First-principles data

Task: estimate the DFT (PBEsol) result for ScCuBe4 in Cmmm.
Answer: volume 11 A^3/atom

Q: What does DFT (r2SCAN) give for cubic Nb₁₂Sn₃Bi intermetallic in Fm3̄, no. 202?
A: The bulk modulus K is 170 GPa.